Simulation summary

At the DFT (PBEsol) level, orthorhombic ZnPtO3 (space group Cmmm) shows a median optical transition energy of 4.766 eV.